Simulation summary

According to TASK on r²SCAN geometries, Tl-substituted beta-Ga₂O₃ (C2/m, Ga-site fraction 1.67%, dopant concentration 6.3×10²⁰ cm⁻³) (ordered array of neutral impurities, 6 nearest-neighbor O, pure host's r2SCAN lattice, local symmetry Cs, spin-orbit coupling neglected) (remark: not checked against measurements; another form is close in energy, and other methods may prefer it) has a doping-induced valence band edge shift (aligned at the host cores) of -0.006 eV, a Bloch character retained by the valence band edge of 98 %, a fraction of the valence band edge state on thallium of 1.6 %, a conduction-band shift ΔEc relative to the undoped crystal, aligned at the host cores of -0.149 eV, a spectral weight retained by the conduction band edge of 92 % and a thallium character of the conduction band edge of 11 %.
According to HSE06 on r²SCAN geometries, heavily lead-doped GaN (P63mc, 2.78% of the gallium replaced, 1.2×10²¹ dopant atoms/cm³) (periodic charge-neutral doping, pristine r2SCAN lattice constants, SOC not included) (remark: not checked against measurements) has a doping-induced valence band edge shift (aligned at the host cores) of 0.010 eV, a Bloch character retained by the valence band edge of 91 %, a fraction of the valence band edge state on lead of 1.1 % and an energy of the minority-spin valence band edge relative to the majority-spin edge of 0.065 eV.
According to DFT-r2SCAN, AlAs (F-43m) with Si replacing 1.56% of the Al atoms (3.4×10²⁰ cm⁻³) (periodic charge-neutral doping, pristine r2SCAN lattice constants, SOC not included) (remark: not checked against measurements) has a doping-induced valence band edge shift (aligned at the host cores) of -0.013 eV, a Bloch character retained by the valence band edge of 99 %, a fraction of the valence band edge state on silicon of 0.1 %, a conduction-band shift ΔEc relative to the undoped crystal, aligned at the host cores of -0.036 eV, a spectral weight retained by the conduction band edge of 98 % and a silicon character of the conduction band edge of 3.0 %.
At the TASK on r²SCAN geometries level, Zn₂SnO₄ (P₄₁₂₂), with 25% of Sn replaced by Zr (3.1 × 10^21 cm^-3) (periodic charge-neutral doping, pristine r2SCAN lattice constants, SOC not included) (remark: not checked against measurements) shows a doping-induced valence band edge shift (aligned at the host cores) of -0.026 eV, a Bloch character retained by the valence band edge of 98 %, a fraction of the valence band edge state on zirconium of 0.2 %, a conduction-band shift ΔEc relative to the undoped crystal, aligned at the host cores of 0.333 eV, a spectral weight retained by the conduction band edge of 88 % and a zirconium character of the conduction band edge of 1.2 %.